Calculated properties

We ran r2SCAN on TaTi₃Si₂Ge₂ in No. 6 and found that its mean Ta-site bond distance (CN = 7) is 2.669 Å.